Relaxed structures from a DFT study of As on Ga's site at the Ga core of the Lomer edge dislocation in GaP (F-43m)

They can include metastable forms and reference structures, such as a clean host or a free molecule. Learned potentials proposed many of the starting structures, and made any amorphous part.

The defect in the dipole's cell (AsGa279P280, charge +2), relaxed in r2SCAN:
560
Lattice="19.1433 -19.3605 -1.9294 19.1434 19.3605 1.9258 0 0 15.4207" pbc="T T T"
Ga 19.167 -17.301 -0.001
P 17.365 -15.867 -0.002
P 21.182 -15.916 -0.002
Ga 19.658 -11.772 -0.001
Ga 23.496 -11.804 -0.002
Ga 15.911 -11.674 -0.001
Ga 12.148 -11.511 0
P 25.493 -10.456 -0.003
P 21.595 -10.39 -0.002
P 10.208 -10.258 0.002
P 14.079 -10.264 0.001
P 17.82 -10.336 0.001
Ga 8.292 -6.416 -0.004
Ga 12.128 -6.427 -0.002
Ga 15.871 -6.303 -0.008
Ga 19.603 -6.229 0
Ga 23.457 -6.211 -0.002
Ga 27.382 -6.125 -0.003
Ga 31.323 -6.126 -0.003
P 10.218 -5.164 0.007
P 6.459 -5.024 0.002
P 13.942 -5.008 -0.01
P 17.663 -4.845 0.003
P 21.473 -4.83 -0.001
P 25.358 -4.771 -0.003
P 33.347 -4.772 -0.003
P 29.353 -4.656 -0.003
Ga 8.974 -1.162 0.029
Ga 11.388 -1.121 0.026
Ga 5.304 -0.788 0.007
Ga 15.107 -0.786 0.011
Ga 1.46 -0.715 0.001
Ga 18.958 -0.716 0.001
Ga 22.837 -0.671 -0.002
Ga 35.867 -0.67 -0.003
Ga 26.785 -0.576 -0.002
Ga 31.919 -0.576 -0.003
P 18.785 -18.646 1.926
Ga 17.583 -14.508 1.926
Ga 21.395 -14.549 1.926
P 23.406 -13.2 1.925
P 19.541 -13.137 1.927
P 15.836 -12.995 1.927
Ga 10.208 -8.966 1.926
Ga 14.072 -8.971 1.927
Ga 17.822 -8.992 1.924
Ga 21.603 -9.001 1.926
Ga 25.488 -9.023 1.925
Ga 29.352 -9.03 1.925
P 8.276 -7.699 1.926
P 12.144 -7.704 1.928
P 15.941 -7.615 1.923
P 19.692 -7.593 1.927
P 23.532 -7.614 1.925
P 27.419 -7.563 1.925
Ga 10.207 -3.876 1.931
Ga 6.564 -3.713 1.929
Ga 13.844 -3.706 1.927
Ga 17.478 -3.484 1.928
Ga 21.294 -3.455 1.926
Ga 25.228 -3.373 1.925
Ga 33.477 -3.374 1.925
Ga 29.353 -3.224 1.925
P 8.448 -2.43 1.931
P 11.962 -2.423 1.911
P 4.91 -2.127 1.929
P 15.503 -2.126 1.93
P 19.291 -2.064 1.927
P 23.148 -2.033 1.925
P 35.555 -2.033 1.924
P 27.154 -1.928 1.925
P 31.55 -1.928 1.924
Ga 7.856 1.847 1.936
Ga 12.544 1.852 1.94
Ga 3.881 2.018 1.93
Ga 16.531 2.018 1.929
Ga 20.392 2.06 1.926
Ga 24.176 2.118 1.926
Ga 34.527 2.118 1.924
Ga 27.702 2.574 1.925
Ga 31.002 2.574 1.925
P 10.205 2.992 1.929
P 5.988 3.335 1.928
P 14.421 3.329 1.927
P 18.375 3.441 1.926
P 22.194 3.493 1.926
P 25.759 3.771 1.925
P 32.944 3.771 1.925
P 29.352 4.121 1.925
Ga 8.27 7.424 1.929
Ga 12.146 7.423 1.928
Ga 16.058 7.548 1.923
Ga 19.9 7.586 1.925
Ga 23.648 7.688 1.926
Ga 27.411 7.849 1.926
P 10.208 8.884 1.926
P 14.066 8.903 1.926
P 17.96 8.964 1.924
P 21.737 9.022 1.925
P 25.481 9.098 1.927
Ga 23.679 13.047 1.925
Ga 16.106 13.15 1.926
Ga 19.958 13.132 1.926
P 18.088 14.531 1.926
P 21.897 14.517 1.927
Ga 19.167 -17.301 3.853
P 17.365 -15.867 3.853
P 21.182 -15.917 3.853
Ga 19.654 -11.767 3.853
Ga 23.495 -11.804 3.853
Ga 15.91 -11.671 3.854
Ga 12.147 -11.508 3.854
P 25.493 -10.456 3.853
P 21.594 -10.389 3.853
P 10.208 -10.253 3.854
P 14.078 -10.26 3.854
P 17.816 -10.329 3.854
Ga 8.293 -6.411 3.854
Ga 12.122 -6.414 3.854
Ga 15.873 -6.304 3.854
Ga 19.6 -6.224 3.853
Ga 23.456 -6.21 3.853
Ga 27.382 -6.125 3.852
Ga 31.323 -6.125 3.852
P 10.209 -5.157 3.854
P 6.458 -5.021 3.854
P 13.951 -5.015 3.854
P 17.66 -4.841 3.853
P 21.472 -4.829 3.853
P 25.357 -4.771 3.852
P 33.346 -4.772 3.852
P 29.352 -4.657 3.852
Ga 8.991 -1.179 3.854
Ga 11.412 -1.173 3.854
Ga 5.313 -0.786 3.855
Ga 15.096 -0.781 3.853
Ga 1.461 -0.715 3.855
Ga 18.954 -0.713 3.853
Ga 22.836 -0.671 3.853
Ga 35.867 -0.671 3.852
Ga 26.785 -0.576 3.852
Ga 31.919 -0.576 3.852
P 7.421 0.519 3.854
P 12.989 0.519 3.854
P 3.514 0.67 3.855
P 16.899 0.669 3.853
P 20.774 0.714 3.853
P 24.659 0.785 3.853
P 34.044 0.786 3.851
P 28.232 1.294 3.852
P 30.472 1.294 3.852
Ga 10.207 4.468 3.854
Ga 6.151 4.723 3.854
Ga 14.26 4.721 3.854
Ga 18.162 4.809 3.854
Ga 21.976 4.853 3.854
Ga 25.659 5.091 3.853
Ga 33.043 5.091 3.853
Ga 29.352 5.365 3.853
P 8.247 5.974 3.854
P 12.166 5.974 3.854
P 16.15 6.155 3.854
P 20.016 6.22 3.854
P 23.723 6.366 3.854
P 27.419 6.571 3.854
P 31.284 6.571 3.853
Ga 14.073 10.336 3.854
Ga 17.953 10.354 3.854
Ga 21.731 10.362 3.853
Ga 25.49 10.394 3.852
P 16.027 11.745 3.854
P 23.611 11.736 3.853
P 12.142 11.797 3.854
P 19.864 11.764 3.853
Ga 18.267 15.906 3.854
Ga 22.081 15.874 3.854
P 20.269 17.296 3.853
P 18.785 -18.646 5.781
Ga 17.584 -14.508 5.78
Ga 21.396 -14.549 5.779
P 23.407 -13.201 5.781
P 19.542 -13.137 5.779
P 15.837 -12.995 5.78
Ga 10.208 -8.966 5.782
Ga 14.072 -8.97 5.781
Ga 17.822 -8.992 5.783
Ga 21.603 -9 5.78
Ga 25.488 -9.023 5.78
Ga 29.352 -9.028 5.779
P 8.277 -7.699 5.782
P 12.144 -7.704 5.779
P 15.941 -7.614 5.785
P 19.692 -7.592 5.779
P 23.532 -7.614 5.78
P 27.419 -7.562 5.78
Ga 10.207 -3.876 5.777
Ga 6.564 -3.712 5.78
Ga 13.844 -3.706 5.781
Ga 17.477 -3.484 5.778
Ga 21.294 -3.455 5.78
Ga 25.228 -3.373 5.78
Ga 33.477 -3.374 5.779
Ga 29.353 -3.224 5.78
P 8.448 -2.43 5.777
P 11.962 -2.423 5.798
P 4.91 -2.127 5.78
P 15.503 -2.126 5.777
P 19.29 -2.064 5.78
P 23.148 -2.033 5.78
P 35.556 -2.033 5.779
P 27.154 -1.928 5.78
P 31.55 -1.928 5.78
Ga 7.856 1.847 5.773
Ga 12.544 1.852 5.768
Ga 3.881 2.018 5.78
Ga 16.531 2.018 5.778
Ga 20.392 2.06 5.78
Ga 24.176 2.117 5.78
Ga 34.527 2.118 5.779
Ga 27.702 2.573 5.78
Ga 31.002 2.573 5.78
P 10.205 2.992 5.779
P 5.988 3.335 5.781
P 14.421 3.33 5.781
P 18.374 3.441 5.781
P 22.194 3.493 5.781
P 25.758 3.77 5.78
P 32.944 3.77 5.78
P 29.352 4.12 5.78
Ga 8.27 7.424 5.78
Ga 12.146 7.424 5.78
Ga 16.059 7.549 5.785
Ga 19.901 7.587 5.781
Ga 23.651 7.692 5.78
Ga 27.412 7.853 5.78
P 10.208 8.885 5.782
P 14.066 8.903 5.782
P 17.961 8.964 5.784
P 21.738 9.024 5.781
P 25.484 9.104 5.78
Ga 16.105 13.15 5.781
Ga 19.958 13.133 5.78
Ga 23.681 13.05 5.78
P 18.087 14.531 5.781
P 21.895 14.517 5.78
Ga 19.169 -17.301 7.708
P 17.366 -15.867 7.708
P 21.185 -15.916 7.708
Ga 19.658 -11.772 7.707
Ga 23.496 -11.804 7.707
Ga 15.911 -11.674 7.708
Ga 12.148 -11.511 7.708
P 25.494 -10.456 7.707
P 21.595 -10.389 7.707
P 10.208 -10.258 7.706
P 14.079 -10.263 7.706
P 17.82 -10.336 7.706
Ga 8.292 -6.417 7.712
Ga 12.127 -6.428 7.71
Ga 15.872 -6.303 7.716
Ga 19.603 -6.228 7.707
Ga 23.457 -6.211 7.707
Ga 27.382 -6.125 7.707
Ga 31.323 -6.125 7.707
P 10.218 -5.163 7.702
P 6.46 -5.024 7.706
P 13.942 -5.008 7.717
P 17.663 -4.845 7.703
P 21.473 -4.829 7.707
P 25.358 -4.771 7.707
P 33.347 -4.771 7.707
P 29.352 -4.656 7.707
Ga 8.974 -1.162 7.679
Ga 11.388 -1.121 7.682
Ga 5.305 -0.788 7.703
Ga 15.106 -0.786 7.696
Ga 1.46 -0.715 7.709
Ga 18.958 -0.716 7.706
Ga 22.837 -0.671 7.708
Ga 35.868 -0.671 7.706
Ga 26.785 -0.577 7.708
Ga 31.919 -0.576 7.707
P 7.41 0.528 7.704
P 12.997 0.527 7.702
P 3.512 0.671 7.709
P 16.901 0.669 7.707
P 20.774 0.715 7.708
P 24.659 0.785 7.708
P 34.045 0.786 7.707
P 28.232 1.294 7.707
P 30.472 1.294 7.707
Ga 10.208 4.473 7.695
Ga 6.153 4.721 7.707
Ga 14.249 4.706 7.713
Ga 18.16 4.808 7.708
Ga 21.975 4.852 7.708
Ga 25.659 5.091 7.707
Ga 33.043 5.091 7.707
Ga 29.351 5.365 7.707
P 8.247 5.974 7.709
P 12.166 5.973 7.71
P 16.142 6.146 7.716
P 20.014 6.219 7.709
P 23.722 6.366 7.707
P 27.418 6.571 7.706
P 31.284 6.571 7.706
Ga 14.072 10.338 7.709
Ga 17.956 10.358 7.709
Ga 21.732 10.362 7.708
Ga 25.49 10.394 7.709
P 16.027 11.746 7.709
P 23.612 11.736 7.707
P 12.141 11.798 7.709
P 19.865 11.766 7.708
Ga 18.267 15.906 7.708
Ga 22.081 15.874 7.707
P 20.269 17.296 7.708
P 18.79 -18.645 9.636
Ga 17.585 -14.508 9.635
Ga 21.397 -14.549 9.635
P 23.408 -13.201 9.635
P 19.543 -13.138 9.635
P 15.837 -12.995 9.636
Ga 10.206 -8.977 9.635
Ga 14.075 -8.98 9.636
Ga 17.831 -9.002 9.634
Ga 21.605 -9.002 9.635
Ga 25.489 -9.024 9.635
Ga 29.352 -9.028 9.635
P 8.273 -7.712 9.633
P 12.144 -7.717 9.633
P 15.949 -7.629 9.633
P 19.694 -7.594 9.635
P 23.534 -7.614 9.635
P 27.419 -7.562 9.635
Ga 10.196 -3.929 9.643
Ga 6.548 -3.733 9.639
Ga 17.496 -3.501 9.632
Ga 21.299 -3.458 9.635
Ga 25.23 -3.374 9.635
Ga 33.478 -3.374 9.635
Ga 29.354 -3.225 9.635
P 8.461 -2.456 9.592
P 11.958 -2.44 9.637
P 4.917 -2.127 9.634
P 15.519 -2.134 9.622
P 19.294 -2.065 9.634
P 23.149 -2.033 9.635
P 35.558 -2.033 9.634
P 27.155 -1.928 9.635
P 31.551 -1.928 9.635
Ga 12.504 1.849 9.604
Ga 7.868 1.856 9.613
Ga 3.884 2.019 9.633
Ga 16.529 2.013 9.631
Ga 20.39 2.059 9.635
Ga 24.175 2.118 9.635
Ga 34.528 2.118 9.634
Ga 27.701 2.574 9.635
Ga 31.002 2.574 9.635
P 10.2 3 9.632
P 5.994 3.335 9.639
P 18.37 3.44 9.637
P 22.192 3.493 9.636
P 25.758 3.771 9.635
P 32.945 3.771 9.634
P 29.351 4.12 9.634
Ga 8.271 7.425 9.635
Ga 12.144 7.426 9.635
Ga 16.06 7.553 9.636
Ga 19.9 7.587 9.636
Ga 23.648 7.688 9.634
Ga 27.411 7.849 9.634
P 10.208 8.886 9.636
P 14.065 8.904 9.637
P 17.962 8.967 9.637
P 21.737 9.022 9.635
P 25.481 9.099 9.633
Ga 23.679 13.047 9.636
Ga 19.959 13.134 9.636
Ga 16.106 13.15 9.637
P 18.088 14.532 9.636
P 21.898 14.517 9.635
Ga 13.887 -3.73 9.666
P 14.405 3.307 9.656
Ga 19.169 -17.301 11.564
P 17.366 -15.867 11.563
P 21.185 -15.916 11.563
Ga 19.659 -11.772 11.563
Ga 23.496 -11.804 11.563
Ga 15.913 -11.675 11.564
Ga 12.147 -11.513 11.564
P 25.494 -10.456 11.563
P 21.595 -10.39 11.563
P 10.207 -10.26 11.564
P 14.079 -10.266 11.564
P 17.821 -10.336 11.564
Ga 8.281 -6.44 11.565
Ga 12.126 -6.448 11.564
Ga 15.897 -6.33 11.564
Ga 19.608 -6.231 11.563
Ga 23.459 -6.212 11.563
Ga 27.383 -6.125 11.563
Ga 31.323 -6.125 11.563
P 10.209 -5.191 11.565
P 13.961 -5.053 11.564
P 6.459 -5.033 11.564
P 17.668 -4.847 11.564
P 21.475 -4.83 11.563
P 25.359 -4.771 11.563
P 33.347 -4.771 11.563
P 29.353 -4.656 11.563
Ga 8.775 -1.312 11.565
As 11.428 -1.248 11.565
Ga 5.299 -0.797 11.565
Ga 15.162 -0.84 11.564
Ga 1.464 -0.717 11.565
Ga 18.961 -0.722 11.564
Ga 22.837 -0.672 11.563
Ga 35.87 -0.671 11.562
Ga 26.785 -0.576 11.563
Ga 31.92 -0.576 11.562
P 12.982 0.47 11.564
P 7.449 0.55 11.565
P 3.522 0.676 11.565
P 16.898 0.675 11.563
P 20.771 0.716 11.563
P 24.658 0.786 11.563
P 34.047 0.786 11.562
P 28.232 1.294 11.563
P 30.472 1.294 11.563
Ga 10.208 4.475 11.564
Ga 6.154 4.724 11.565
Ga 14.254 4.722 11.564
Ga 18.16 4.809 11.564
Ga 21.975 4.852 11.563
Ga 25.658 5.09 11.563
Ga 33.044 5.09 11.562
Ga 29.351 5.365 11.562
P 8.249 5.975 11.565
P 12.165 5.976 11.564
P 16.147 6.153 11.564
P 20.014 6.219 11.563
P 23.722 6.365 11.562
P 27.418 6.57 11.562
P 31.284 6.57 11.562
Ga 14.072 10.338 11.564
Ga 17.955 10.357 11.564
Ga 21.729 10.359 11.563
Ga 25.484 10.385 11.562
P 16.027 11.746 11.564
P 23.61 11.733 11.562
P 12.142 11.798 11.564
P 19.865 11.765 11.563
Ga 18.269 15.905 11.564
Ga 22.082 15.869 11.563
P 20.274 17.296 11.563
P 18.785 -18.645 13.491
Ga 17.584 -14.509 13.492
Ga 21.397 -14.55 13.492
P 23.408 -13.201 13.49
P 19.543 -13.138 13.491
P 15.837 -12.996 13.492
Ga 10.206 -8.977 13.494
Ga 14.075 -8.98 13.492
Ga 17.831 -9.002 13.494
Ga 21.605 -9.002 13.491
Ga 25.489 -9.024 13.491
Ga 29.352 -9.028 13.491
P 8.273 -7.712 13.496
P 12.144 -7.717 13.496
P 15.949 -7.629 13.495
P 19.694 -7.594 13.492
P 23.534 -7.614 13.491
P 27.419 -7.563 13.491
Ga 10.196 -3.928 13.487
Ga 6.548 -3.733 13.49
Ga 13.887 -3.731 13.462
Ga 17.496 -3.501 13.495
Ga 21.299 -3.458 13.491
Ga 25.23 -3.374 13.491
Ga 33.478 -3.374 13.49
Ga 29.354 -3.225 13.49
P 8.461 -2.456 13.537
P 11.959 -2.44 13.493
P 4.916 -2.127 13.496
P 15.519 -2.134 13.506
P 19.294 -2.065 13.493
P 23.149 -2.033 13.491
P 35.558 -2.033 13.49
P 27.155 -1.928 13.491
P 31.551 -1.928 13.49
Ga 12.503 1.849 13.524
Ga 7.869 1.855 13.516
Ga 3.885 2.019 13.497
Ga 16.53 2.013 13.496
Ga 20.39 2.059 13.492
Ga 24.175 2.118 13.491
Ga 34.528 2.118 13.489
Ga 27.701 2.574 13.49
Ga 31.002 2.574 13.49
P 10.2 3 13.497
P 5.994 3.335 13.491
P 14.405 3.307 13.473
P 18.37 3.44 13.49
P 22.192 3.493 13.491
P 25.758 3.771 13.49
P 32.945 3.771 13.49
P 29.351 4.121 13.49
Ga 8.271 7.425 13.494
Ga 12.144 7.426 13.493
Ga 16.06 7.553 13.492
Ga 19.899 7.586 13.491
Ga 23.647 7.687 13.491
Ga 27.41 7.848 13.49
P 10.208 8.886 13.492
P 14.065 8.904 13.492
P 17.961 8.966 13.491
P 21.737 9.022 13.491
P 25.481 9.098 13.491
Ga 23.673 13.041 13.491
Ga 16.105 13.15 13.492
Ga 19.957 13.132 13.491
P 18.088 14.531 13.491
P 21.897 14.517 13.491
P 7.409 0.528 15.425
P 12.997 0.527 15.426
P 3.512 0.672 15.421
P 16.901 0.67 15.421
P 20.774 0.715 15.419
P 24.659 0.786 15.419
P 34.045 0.786 15.417
P 28.232 1.294 15.418
P 30.472 1.294 15.418
Ga 10.208 4.473 15.434
Ga 6.154 4.721 15.423
Ga 14.249 4.705 15.415
Ga 18.16 4.808 15.419
Ga 21.975 4.852 15.419
Ga 25.658 5.09 15.418
Ga 33.044 5.09 15.418
Ga 29.351 5.365 15.418
P 8.248 5.974 15.421
P 12.166 5.973 15.419
P 16.142 6.145 15.412
P 20.013 6.219 15.418
P 23.722 6.365 15.419
P 27.418 6.57 15.419
P 31.284 6.57 15.418
Ga 14.072 10.337 15.42
Ga 17.955 10.357 15.419
Ga 21.729 10.359 15.419
Ga 25.484 10.385 15.42
P 16.027 11.746 15.419
P 23.61 11.733 15.419
P 12.142 11.798 15.42
P 19.865 11.765 15.419
Ga 18.269 15.905 15.419
Ga 22.081 15.869 15.42
P 20.273 17.296 15.419
